Computed values

Crystal, Space group, Theory, Result
GeW2Si3O14, P2, r2SCAN, magnetic moment 0.00 μB/atom
Be4CdTe5, I-4, r2SCAN, computed band gap 2.55 eV
(131) BeW4B4 surface, Cmcm, PBEsol, work function 4.87 eV
Cr3Co2O12, P213, r2SCAN, magnetic moment 0.00 μB/atom